Computed values

| Formula | Symmetry | Case | Functional | Remark | Result |
|---|---|---|---|---|---|
| Si(111) surface with each outermost Si atom capped by one H atom | - | O atom (in C2H5O2; bonded to C, and to Si of the surface) of reacted acetic acid (turned into C2H5O2 (with H from the slab, on Si)), at a coverage of 0.87/nm² | PBEsol ΔSCF on r²SCAN+rVV10 geometries | not checked against measurements; other products may be lower | O 1s core-level shift with respect to C-bound O in gaseous AcOH -1.80 eV |
| the gas-phase dissociative electron attachment e⁻ + SbH2(vinyl) → SbH2 + C2H3⁻ | - | - | PBE0-D3(BJ)//ωB97X-D3(BJ) | not checked against measurements | thermodynamic energy threshold E_thr at 0 K 2.16 eV |
| the reaction CH3OH* → CH2OH* + H* on Al-terminated Al3Ta(110) | - | - | r²SCAN+rVV10//rev-vdW-DF2 | the same calculation in rev-vdW-DF2 missed its lab check | forward barrier E_a,fwd, referenced to the adsorbed reactant 1.67 eV; saddle-point energy with respect to the gaseous reactant 0.85 eV |
| bare NiAl(110) | - | Sn atom (bonded to 4 N, and to Ni of the surface) of intact adsorbed Sn(NMe2)4, coverage 1.08 per nm² | r²SCAN ΔSCF on r²SCAN+rVV10 geometries | its lab check passed, but had no case like this; partly dissociated, with a bond stretched by over 18%; its calibration, in a metal, may not carry over | Sn 3d5/2 binding energy (referenced to the Fermi level, calibrated to one measured line) 485.86 eV |
| isolated He⁰–Os⁰ atom pair | - | lowest electronic state obtained, classical binary collision, repulsive part of the potential only, energy in the centre-of-mass frame | scalar-relativistic Hartree-Fock | not checked against measurements | elastic momentum-transfer cross section Q_m at 100 eV 1.71 Å²; elastic momentum-transfer cross section Q_m at 300 eV 0.910 Å²; elastic momentum-transfer cross section Q_m at 1000 eV 0.396 Å²; elastic momentum-transfer cross section Q_m at 3000 eV 0.159 Å² |
| α-cristobalite SiO2(101) slab with single (Q3) silanols at a coverage of 4.9 nm⁻² | - | N atom (in C6H17HfN2; bonded to 2 C and Hf; one of 2 alike) of the adsorbed product of the step O-Hf(NEtMe)3* + H2 → O-HfH(NEtMe)2* + HNEtMe (earlier: Hf(NEtMe)4 binds at O-H and loses NEtMe as HNEtMe), at a coverage of 0.61/nm² | r²SCAN on r²SCAN+rVV10 geometries | the product may have lower forms | ground-state partial charge on N from Bader analysis -1.29 e; QTAIM charge of N in the presence of the core hole, including the hole's charge -1.19 e; ΔN_Bader of the adsorbate (core-hole state minus ground state, overestimates charge transfer) 0.12; range of initial-state N 1s core-level shifts among like atoms (max − min) 0.08 eV |
| anatase (TiO2) | - | Cl on the O site, using elemental reference phases for the atomic chemical potentials | r²SCAN with HSE06 band edges | not converged with the cell's size; not checked against measurements | midgap formation energy 2.08 eV; q minimizing the formation energy E_f(q) at E_F = E_g/2 above the VBM 1 e |
| isolated Be⁰–Br⁰ atom pair | - | zero of energy at infinitely separated atoms, lowest electronic state obtained | scalar-relativistic MP2 | not checked against measurements | V(r = 0.8 Å) 76.87 eV; V(r = 0.9 Å) 50.68 eV; V(r = 1 Å) 32.81 eV; V(r = 1.1 Å) 20.30 eV; V(r = 1.2 Å) 11.65 eV; V(r = 1.3 Å) 5.801 eV |
| pristine Ir(111) | - | reaction HfCl4 → HfCl3* + Cl*, simulation cell cross-section 1.02 nm² | rev-vdW-DF2//r²SCAN+rVV10 | not checked against measurements | reaction energy to the adsorbed products, relative to the separated reactants -1.38 eV |
| wurtzite GaN | P63mc | Si on Ga's site next to interstitial H, in its lowest form at each charge | HSE | not checked against measurements | ΔE^f (q = 0, hydrostatic, ΔV/V_0 = -1.5%) -52 meV; ΔE^f (q = 0, hydrostatic, ΔV/V_0 = +1.5%) 50 meV; change in defect formation energy at -2% biaxial strain in the (001) plane for charge state 0 -178 meV; change in defect formation energy at +2% biaxial strain in the (001) plane for charge state 0 156 meV; change in defect formation energy at -1% strain under uniaxial stress along [100] for charge state 0, most favorable orientation -38 meV; change in defect formation energy at +1% strain under uniaxial stress along [100] for charge state 0, most favorable orientation 10 meV |
| isolated Ar⁰–Os⁰ atom pair | - | lowest-lying state found, rV(r)/(Z_1Z_2) in atomic units | scalar-relativistic r²SCAN | not checked against measurements | Coulomb screening factor for atoms 0.7 Å apart 0.0215; Coulomb screening factor for atoms 0.8 Å apart 0.0148; Coulomb screening factor for atoms 0.9 Å apart 0.0102 |
| isolated Be⁰–Cr⁰ atom pair | - | unrestricted formalism, lowest electronic state obtained | scalar-relativistic r²SCAN | - | ⟨S**2⟩ at r = 0.3 Å 1.00; ⟨S**2⟩ at r = 0.35 Å 2.01; ⟨S**2⟩ at r = 0.4 Å 1.00; ⟨S**2⟩ at r = 0.45 Å 1.00; ⟨S**2⟩ at r = 0.5 Å 1.00; ⟨S**2⟩ at r = 0.6 Å 1.00 |
| gas-phase EI fragmentation GaCl2(OSiH3) + e⁻ → [GaCl(OSiH3)]⁺ + Cl + 2e⁻ | - | - | CCSD(T)//ωB97X-D3(BJ) | not checked against measurements | thermodynamic energy threshold E_thr at 0 K 12.03 eV |
| gas-phase negative ion formation via e⁻ + GeF3Cl → GeF2Cl⁻ + F | - | - | ωB97M-V//ωB97X-D3(BJ) | not checked against measurements | thermodynamic energy threshold E_thr at 0 K 1.32 eV |
| Si2H6 adsorbed on Ru(0001), with a full layer of H in fcc hollows | - | coverage 0.99 per nm², intact | r²SCAN+rVV10 | - | adsorbate-induced work-function shift, Δφ -0.03 eV |
| Cu self-adatom at a close-packed step on Cu(100), Bi impurities filling alternate edge positions | - | - | GGA-PBEsol | the same calculation in r2SCAN+rVV10 missed its lab check on metal adatoms; the adatom is metastable, as it's lower once it enters or rearranges the surface; the added element's arrangement is assumed | adsorption energy at the step foot, relative to the free atom (negative = bound) -3.720 eV |
| zero-bias MIM junction of FE Hf0.5Zr0.5O2(111) (Pca2_1) with Co(0001) on both sides | - | cation-ordered monodomain film of 6 cation layers, hcp Co electrodes strained to the film lattice, sharp interfaces, P relative to cubic fluorite | r²SCAN+rVV10 | not checked against measurements | minor principal strain imposed on the electrode to fit the film (positive in tension) -3.5 %; principal strain ε_max of the electrode constrained to the film lattice (negative if compressive) -1.0 % |
| bare amorphous HfO2 surface | - | etch step *HfBr3 + HBr(g) → *HfBr3-Br + H (on 1 O) (HBr splitting its H-Br bond; once the site has reacted with 3 HBr), 1.19 nm^2 surface supercell | RPBE//r²SCAN+rVV10 | not checked against measurements; a higher saddle may lie on the way; a lower path may exist; a surface atom is also pulled from its site; one patch of a glass that a learned potential made; the saddle covers only a later part of the step; the saddle may be that of another motion | reaction barrier with respect to the path's starting point 0.00 eV; TS energy relative to separated reactants -0.97 eV; effective activation energy E_a,eff (largest uphill climb from any state to a later one) 0.12 eV |
| isolated Ru⁰–Hg⁰ atom pair | - | most stable electronic state found | scalar-relativistic r²SCAN | - | energy of the next electron configuration found above the lowest at 0.4 Å separation 0.28 eV; energy of the next electron configuration found above the lowest at 0.45 Å separation 0.37 eV; energy of the next electron configuration found above the lowest at 0.6 Å separation 0.85 eV; energy of the next electron configuration found above the lowest at 0.7 Å separation 0.43 eV; energy of the next electron configuration found above the lowest at 0.8 Å separation 0.03 eV; energy of the next electron configuration found above the lowest at 0.9 Å separation 0.33 eV |
| non-crystalline In-Ga oxide of metal composition In:Ga = 1:1 | - | O atom (bonded to 3 In; 3.32 Å from the defect) at an O vacancy (charge 0; the missing O was bonded to 1 In and 2 Ga; nearest metals Ga at 1.5 Å, Ga at 1.6 Å, In at 2.3 Å, In at 3.5 Å and Ga at 3.6 Å) | LAK on r²SCAN geometries | such values missed their lab check; a learned potential made the glass; includes a lasting rearrangement of the glass | ¹⁷O quadrupole coupling constant (C_Q) 4.22 MHz |
| gaseous SnMe3(SiCl3) | - | name: trimethyl(trichlorosilyl)tin | ωB97M-V without VV10//ωB97X-D3(BJ) | not checked against measurements | mean electronic polarisability at zero frequency 21.8 Å³ |
| gaseous SeBr(NH2) | - | name: amidobromoselenium | ωB97M-V//ωB97X-D3(BJ) | - | Se 4p weight in the hole orbital created by vertical ionization 71 %; Br 4p weight in the hole orbital created by vertical ionization 26 %; hole-orbital RMS radius (vertical ionisation) 1.7 Å |
| an O vacancy with added 2 H near the interface of amorphous SiO2 on amorphous InGaZnO4 (model 2) | - | 0.5 Å into the amorphous InGaZnO4 from interface 2 | r²SCAN | one site in one model; shallow levels aren't counted; the passivant doesn't stay bonded at the defect; a nearby site is lower; a lower state of another sort isn't counted; includes a wider rearrangement of the stack | equilibrium charge state over the entire bandgap of amorphous InGaZnO4 4 e |
| amorphous In-Ga oxide (In:Ga = 3:1) | - | O atom (bonded to 2 In and 2 Ga; to 2 In and 1 Ga without the defect; 2.92 Å from the defect) at an O vacancy holding one H (charge +1; as H on metal; the missing O was bonded to 3 In and 1 Ga; nearest metals Ga at 1.7 Å, In at 2.2 Å, In at 2.5 Å, Ga at 3.3 Å and In at 3.4 Å) | HSE06 on r²SCAN geometries | such values missed their lab check; a learned potential made the glass | ¹⁷O quadrupole coupling constant (C_Q) 2.87 MHz |
| CuAl2 | I4/mcm | 0.2 atomic percent excess aluminum | RPBE + dilute-defect thermodynamics | the same calculation in r2SCAN missed its lab check on diffusion in compounds | apparent activation energy for diffusion parallel to c by the Al vacancy mechanism at 300 °C, formation and migration energies combined 1.87 eV; apparent activation energy for diffusion parallel to c by the Cu vacancy mechanism at 300 °C, formation and migration energies combined 1.08 eV; Arrhenius activation energy of D_c for the Al antisite-vacancy pair at 300 °C, including defect formation and migration 1.09 eV; total effective activation energy along c for diffusion by vacancy pairs (divacancies) at 300 °C, formation plus migration 2.13 eV; Q_eff (Al interstitial, ∥ c, 300 °C), formation plus migration 2.01 eV; Q_eff (Cu interstitial, ∥ c, 300 °C), formation plus migration 1.98 eV |
| nitrogen substituting for oxygen in amorphous indium gallium zinc oxide (In:Ga:Zn = 2:1:3) | - | charge 0, with N bonded to Ga at 1.89 Å, Zn at 1.98 Å, Zn at 2.05 Å, In at 2.19 Å | r²SCAN | a learned potential made the glass | Bader charge q_Bader of that N -1.29 e |
| the aqueous cleavage of the Si-Si bond of SiH2(OH)-SiH2OH (a cluster model of silicon) by OH⁻ | - | 3 further explicit waters, etchant at 1 mol/L, associative path | ωB97M-V/SMD//B3LYP-D4 | this method missed its lab check; the change with temperature is unreliable | ΔG‡ at 80 °C (maximum rise in G from the reactants or any prior minimum) 43.4 kJ/mol; log10 of the Eyring rate constant per bond (s⁻¹) at 80 °C and 1 M etchant 6.5 |
| interstitial H in amorphous In-Ga oxide (In:Ga = 1:5) | - | charge +1, as a hydroxyl whose O is bonded to Ga at 1.86 Å, In at 2.26 Å, with the next O 1.76 Å from H | r²SCAN | a learned potential made the glass; this method's wavenumbers just missed their lab check | O-H stretching frequency in the harmonic approximation 3372 cm-1; length of the O–H bond 0.982 Å; net charge on H by Bader partitioning 0.62 e |
| non-crystalline Ga-Zn oxide of metal composition Ga:Zn = 5:1 | - | Ga atom (bonded to 4 O; 3.86 Å from the defect) at an O vacancy holding one H (charge +1; as H on metal; the missing O was bonded to 3 Ga; nearest metals Ga at 1.8 Å, Ga at 2.0 Å, Ga at 2.0 Å, Zn at 3.2 Å and Ga at 3.4 Å) | r²SCAN | such values missed their lab check; a learned potential made the glass; includes a lasting rearrangement of the glass | ⁷¹Ga quadrupolar coupling constant C_Q -12.9 MHz; η_Q 0.79 |
| 3C-SiC (F-43m) at a substitutional Te doping level of 7.6×10²⁰/cm³ (1.56% of C sites) | - | periodic charge-neutral doping, pristine r2SCAN lattice constants, SOC not included | TASK on r²SCAN geometries | not checked against measurements | v_doped/v_undoped (band velocity at the Fermi surface, supercell folding corrected) 1; fraction of spectral weight remaining in the unfolded band at the Fermi surface (FS) 70 %; Te-projected weight of the band at E_F 3.8 %; projected weight of the undoped band on the atom to be replaced, at the Fermi surface 0.4 % |
| an isolated pair of neutral K and La atoms | - | lowest electronic state found, head-on collision, by centre-of-mass energy | scalar-relativistic r²SCAN | not checked against measurements | minimum internuclear distance at a collision energy of 300 eV 0.866 Å; minimum internuclear distance at a collision energy of 1000 eV 0.604 Å; minimum internuclear distance at a collision energy of 3000 eV 0.4161 Å |
| amorphous porous organosilicate (SiCOH) with a 2:3 molar ratio of methyl groups to silicon (Si27C18O45H54 structural model) | - | reaction Si-CH3 + H2O → Si-OH + CH4 of one molecule with one Si-CH3 bond, attack at the Si of one SiO3C1 unit, 1.83 Å bond picked for low saddle-point energy, leaving C attached to 3 H and 1 Si at 110°, 110° and 112° to this bond | r²SCAN+rVV10 | barely checked against measurements; the glass is a bond-switching model; probably about 0.2 eV too low, to judge by coupled cluster on molecules | TS energy (relative to the isolated molecule and bare glass) 1.60 eV; E_a (from the molecule's lowest state next to the bond) 1.97 eV |